r2SCAN, with independent particles run on VAs6O12 (R-3, No. 148) finished: k (film, λ = 365 nm) = 1.02, Re(ñ) of the film at 365 nm = 2.08
r2SCAN+U run on PtMnNd2O6 (P2_1/c, No. 14) finished: ΔHf = -2.6 eV per atom